First-principles data

Formula & Space group & Case & Theory & Remark & Result \\
\hline
In₂O₃ in the amorphous phase & - & In atom (neighbours O at 2.06, 2.13, 2.13, 2.23 and 2.51 Å; H at 1.79 Å; nearest metal In at 3.16 Å; 1.79 Å from the defect) at interstitial H (charge -1; as H on metal; nearest metals In at 1.8 Å, In at 1.9 Å, In at 2.8 Å, In at 2.9 Å and In at 3.5 Å) & DFT-r2SCAN & not checked against measurements; a learned potential made the glass; usually not the lowest form at this charge; without the cell's charged background, about 0.2 eV higher per unit of positive charge; with the core hole its sign may differ & initial-state In 1s binding-energy shift (relative to its element's mean in the defect-free film) -0.10 eV; initial-state In 1s binding-energy shift (relative to the same atom without the defect) -0.16 eV \\
gas-phase dissociative electron attachment e⁻ + AlH2(NHMe) → AlH(NHMe) + H⁻ & - & - & CCSD(T)//ωB97X-D3(BJ) & not checked against measurements & thermochemical threshold energy at 0 K 2.93 eV \\
amorphous In-Ga-Zn-O (In:Ga:Zn = 5:1:3) & - & Zn atom (neighbours O at 1.91, 1.96 and 1.96 Å; nearest metal Ga at 2.84 Å; 1.73 Å from the defect) at an O vacancy (charge +1; the missing O was bonded to 1 In, 1 Ga and 1 Zn; nearest metals Ga at 1.6 Å, Zn at 1.7 Å, In at 2.3 Å, Zn at 3.4 Å and In at 3.5 Å) & HSE06 on r2SCAN geometries & not checked against measurements; a learned potential made the glass; it may ionize in a larger cell; the isotropic part lacks core polarization; this form is never the stable one in HSE06 & isotropic ⁶⁷Zn hyperfine coupling 126 MHz; principal ⁶⁷Zn hyperfine value (smallest in size) 116 MHz; principal ⁶⁷Zn hyperfine value (middle in size) 120 MHz; principal ⁶⁷Zn hyperfine value (largest in size) 144 MHz \\
clean GaAs(110) & - & C atom (in C6H18HfN3; bonded to 3 H and N; one of 6 alike) of the adsorbed product of the step Hf(NMe2)4 → Hf(NMe2)3* + NMe2*, adsorbed at an areal density of 0.74/nm² & r2SCAN ΔSCF on r2SCAN+rVV10 geometries & not checked against measurements; the product may have lower forms & core-level C 1s binding-energy shift (relative to C bonded to 3 H and N in gaseous Hf(NMe2)4) -0.33 eV; initial-state part of the C 1s shift (relative to C bonded to 3 H and N in gaseous Hf(NMe2)4) 1.38 eV; final-state (screening) part of the C 1s shift (relative to C bonded to 3 H and N in gaseous Hf(NMe2)4) -1.71 eV \\
methylated amorphous SiO₂ with 2.8 Si-CH₃/nm² and 1.4 OH/nm² (model of SiOCH) & - & reaction [C4H9O3P]H* + MoCl5 → [C4H9O3P]MoCl4* + HCl at a full inhibitor layer of butylphosphonic acid (bound by BuPO3H2 + OH* → PC4H10O3* + H2O; 0.7 per nm²), 1.45 nm² periodic slab, gas held at 10 Pa & transition-state theory on r2SCAN+rVV10 & not checked against measurements; a chelated product may be lower; one patch of a glass that a learned potential made; the slab may have a lower form; with estimated vibrations & log10 of the reverse rate constant in s⁻¹ (400 °C) 11.2; Arrhenius activation energy of desorption of the gaseous product (400 °C) 0.44 eV; log10 of the prefactor of desorption of the gaseous product in s⁻¹ (400 °C) 13.8; log10 of the rate constant of desorption of the gaseous product in s⁻¹ (400 °C) 10.5 \\
methyl-terminated OSG (SiCOH) with Me/Si ≈ 0.67 (Si₂₇C₁₈O₄₅H₅₄ cell) & - & reaction Si-CH3 + CH3OH → Si-OCH3 + CH4 of one molecule with one Si-CH3 bond, at one 1.84 Å bond picked for a low transition state and for a low product, with the attacked Si bonded to 3 O and 1 C, and the leaving C to 3 H and 1 Si at angles of 109°, 112° and 112° to the bond, at the transition state & r2SCAN+rVV10 & the glass is a bond-switching model & imaginary wavenumber with the rest of the glass held still 1039 cm-1; distance from the attacked Si to the leaving C 2.23 Å; distance from the attacked Si to the molecule's O 1.79 Å; distance from the molecule's O to the transferred H 1.11 Å; distance from the leaving C to the transferred H 1.51 Å \\
CHCHCHCCHO adsorbed on Ir(111) & - & - & rev-vdW-DF2 & - & shortest bond from adsorbate C to surface Ir 2.02 Å; shortest bond from adsorbate O to surface Ir 2.11 Å; longest C-C bond length within the adsorbate 1.48 Å; C-O bond length within the adsorbate 1.27 Å \\
La-Pd-Ga compound LaPdGa₆ & P4/mmm, no. 123 & DFT-r2SCAN optimised crystal structure & DFT-HSE06 & - & mean Fermi velocity 9.30 ×10⁵ m/s \\
Cl-passivated Si(111) & - & reaction GeH4(g) + Cl* → GeH3* + HCl(g) (exchange with a surface group; the two bonds swap partners) at a surface Si atom, in-plane supercell area of 1.15 nm² & transition-state theory on HSE06-D3(BJ)//r2SCAN+rVV10 & not checked against measurements & log10 of the rate of crossing the barrier in s⁻¹ (from the gas at 1 Torr, per free site, 400 °C) -19.6; log10 of the rate of crossing the barrier in s⁻¹ (from the gas at 1 Torr, per free site, 600 °C) -14.3; log10 of the rate of crossing the barrier in s⁻¹ (from the gas at 1 Torr, per free site, 800 °C) -11.0; log10 of the rate of crossing the barrier in s⁻¹ (from the gas at 1 Torr, per free site, 1000 °C) -8.7 \\
gas-phase dissociative ionization e⁻ + Y(SMe)3 → Y(SMe)2⁺ + SMe + 2 e⁻ & - & - & B2GP-PLYP-D3(BJ)//ωB97X-D3(BJ) & not checked against measurements & thermochemical threshold energy at 0 K 9.66 eV \\
amorphous In-Ga-Zn-O (In:Ga:Zn = 1:2:1) & - & Zn atom (bonded to 4 O at 1.91 to 1.99 Å), defect-free quenched configuration #4 & r2SCAN with semicore states & such values missed their lab check; a learned potential made the glass & quadrupole coupling C_Q of ⁶⁷Zn 17.4 MHz \\
C₂H₅* + O* → C₂H₄* + OH* on Ru(10-11) & - & - & r2SCAN+rVV10//rev-vdW-DF2 & not checked against measurements & reaction energy (each species adsorbed separately) 0.04 eV \\
monoclinic (P21/c) HfO2 with Ti on 3.12% of the cation sites & - & stress-free, one quasi-random Hf31TiO64 cell & DFT-PBEsol & not checked against measurements & mean optical permittivity 5.02 \\
N on Sb's site in free-standing monolayer antimonene (buckled honeycomb) & - & - & dielectric-dependent range-separated hybrid r2SCAN & - & most stable charge with Fermi level in mid gap 0.00 e; highest stable charge 0.00 e; lowest stable charge -1 e \\
hydrogenated amorphous silicon carbide (SiC:H) with 42% H (modelled as Si40C44H60) & - & reaction Si-C + H2 → Si-H + H-C of one molecule with one Si-C bond, at one 1.88 Å bond picked as typical, with the attacked Si bonded to 4 C, and the leaving C to 2 H and 2 Si at angles of 107°, 108° and 111° to the bond & PBE0-D3(BJ) on r2SCAN+rVV10 geometries & not checked against measurements; the glass is a bond-switching model & energy of the molecule beside the bond before it reacts (relative to the free gas and the empty glass) -0.13 eV \\
bare Cu(111) & - & ordered monolayer of the carboxylic acid C12H25NO2 (R-COOH → RCOO* + ½ H2, R = 11-aminoundecyl), 3.64 molecules per nm², 1 per cell & rev-vdW-DF2 & this kind of calculation missed its lab check; such changes were mostly too negative & change in work function on coating -1.55 eV \\
amorphous InGaZnO4 & - & O atom (bonded to 1 In, 1 Ga and 2 Zn; to 2 In, 1 Ga and 1 Zn without the defect; 3.69 Å from the defect) at an O vacancy (charge +2; the missing O was bonded to 3 In; nearest metals In at 2.1 Å, In at 2.2 Å, In at 2.2 Å, Zn at 3.0 Å and In at 3.2 Å) & DFT-r2SCAN & such values missed their lab check; a learned potential made the glass & quadrupole coupling C_Q of ¹⁷O -4.13 MHz; field-gradient asymmetry η 0.44 \\
reaction (MeCp)* → cyclo[C(CH2)CHCHCHCH]* + H* on Pt(111) & - & - & rev-vdW-DF2 & - & C-H distance in the transition state (breaking bond) 1.46 Å; magnitude of the transition state's imaginary frequency (rigid slab) 822 cm-1; net Bader charge on the adsorbate in the transition state 0.26 e; zero-point correction to the forward barrier -0.15 eV \\
atomic F adsorbed on bare Ge(111), with adatoms and rest atoms (2×2) & - & coverage 0.60 per nm² & r2SCAN+rVV10 & the gap nearly closes, so it's sensitive to the cell and method & deformation energy of the surface 0.69 eV; interaction energy of the deformed adsorbate and surface -5.14 eV; nonlocal dispersion term of the adsorption energy -0.04 eV; zero-point energy change on adsorption 0.05 eV; highest harmonic wavenumber of the adsorbate 627 cm-1 \\
isolated system of one neutral cobalt atom and one neutral lead atom & - & lowest electronic state found, relative to the separated-atom limit & scalar-relativistic LDA & not checked against measurements; lacks spin-orbit coupling, which matters here & interaction energy (1 Å apart) 185.2 eV; interaction energy (1.1 Å apart) 118.0 eV; interaction energy (1.2 Å apart) 74.79 eV; interaction energy (1.3 Å apart) 46.69 eV; interaction energy (1.4 Å apart) 28.76 eV; interaction energy (1.5 Å apart) 17.03 eV \\
the gas-phase dissociative ionization e⁻ + SiH3Cl → SiH2Cl⁺ + H + 2 e⁻ & - & - & B2GP-PLYP-D3(BJ)//ωB97X-D3(BJ) & not checked against measurements & thermochemical threshold energy at 0 K 11.63 eV \\
the gas-phase reaction FeI2 → FeI + I & - & - & a collision-limit estimate on ωB97M(2)//PBE0-D3(BJ) & not checked against measurements; a ground state's spin is unsure & log10 of an upper bound on the high-pressure rate constant in s⁻¹ (200 °C) -19.0; log10 of an upper bound on the high-pressure rate constant in s⁻¹ (300 °C) -12.8; log10 of an upper bound on the high-pressure rate constant in s⁻¹ (400 °C) -8.5 \\
SiC & P63mc & 4H polytype, in shear on (11-22) along [11-2-3], other stresses relaxed & DFT-r2SCAN & - & distance between the Si-C neighbours that the load stretches most (at 17.5% shear strain) 1.995 Å; distance between the Si-C neighbours that the load stretches most (at 21% shear strain) 2.031 Å; distance between the Si-C neighbours that the load stretches most (at 24.5% shear strain) 2.073 Å; distance between the Si-C neighbours that the load stretches most (at 28% shear strain) 2.120 Å; distance between the Si-C neighbours that the load stretches most (at 29.8% shear strain) 2.149 Å; distance between the Si-C neighbours that the load stretches most (at 31.5% shear strain) 2.178 Å \\
gaseous Se(iPr)2 & - & name: diisopropylselenium & binary-encounter-Bethe (BEB) theory on Hartree-Fock orbitals with an ωB97M-V threshold & not checked against measurements & total electron-impact ionization cross section at 8 eV 0.0237 Å²; total electron-impact ionization cross section at 10 eV 0.679 Å²; total electron-impact ionization cross section at 12 eV 1.52 Å²; total electron-impact ionization cross section at 15 eV 3.38 Å²; total electron-impact ionization cross section at 20 eV 7.88 Å²; total electron-impact ionization cross section at 30 eV 14.4 Å² \\
unmodified molybdenum (110) & - & ordered monolayer of the amine C6H7N (R-NH2 → RNH2*, R = phenyl), grafting density 4.77 molecules/nm², 2 per simulation cell & rev-vdW-DF2 & this kind of calculation missed its lab check; such changes were mostly too negative & change in work function on coating -2.21 eV \\
SiO adsorbed on Ni/Si-terminated NiSi(111) & - & - & rev-vdW-DF2 & - & zero-point energy change on adsorption 0.07 eV; net Bader charge on the adsorbate -0.81 e; work function change on adsorption (one adsorbate per 1.16 nm²) 0.10 eV; highest harmonic wavenumber of the adsorbate 740 cm-1 \\
SiH₃O + O⁻ channel of DEA to gaseous SiH₃OO & - & parent molecule: silylperoxyl radical & B2GP-PLYP-D3(BJ)//ωB97X-D3(BJ) & not checked against measurements & thermochemical threshold energy at 0 K 1.15 eV \\
the gas-phase reaction AlCl2(OEt) → AlCl2 + OEt & - & - & PBE0-D3(BJ) & not checked against measurements & bond dissociation enthalpy at 298 K 440.0 kJ/mol; reaction entropy at 298 K and 1 bar 175 J/(mol K) \\
amorphous In-Ga-Zn-O (In:Ga:Zn = 4:1:1) & - & In atom (bonded to 6 O; 3.96 Å from the defect) at an O vacancy holding one H (charge +1; as H on metal; the missing O was bonded to 2 In and 2 Ga; nearest metals Ga at 1.8 Å, Ga at 2.0 Å, In at 2.3 Å, In at 2.4 Å and Ga at 3.4 Å) & DFT-r2SCAN & such values missed their lab check, which had only other elements; a learned potential made the glass & quadrupole coupling C_Q of ¹¹⁵In 208 MHz; field-gradient asymmetry η 0.86 \\
wz-GaN:Ca,Zr with 4.17% Ca and 4.17% Zr as percentages of all cation sites & - & zero stress, one Ga₄₄Ca₂Zr₂N₄₈ special quasirandom structure (SQS), single-domain & DFT (LDA) & not checked against measurements & piezoelectric constant e33 1.06 C/m²; piezoelectric constant e31 -0.49 C/m²; piezoelectric constant e15 -0.33 C/m²; piezoelectric constant e31,f of a clamped film -0.83 C/m² \\
W(110) with 3.5 Cl per nm² on its terrace & - & etch step *WO + *Cl → WOCl(g) (the W is an adatom, and takes Cl from the terrace), 1.13 nm² cell & rev-vdW-DF2//r2SCAN+rVV10 & not checked against measurements; the open-shell product is less sure & overall barrier (largest rise from any state to a later one, desorption included) 6.54 eV \\
CoCl2(10-14) & - & reaction CoI* + Cl* + HI(g) → CoI2* + HCl(g) at a top Co atom (originally bonded to 5 Cl), 1.49 nm² cell & HSE06-D3(BJ)//r2SCAN+rVV10 & not checked against measurements & reaction energy of the ligand's uptake -0.23 eV \\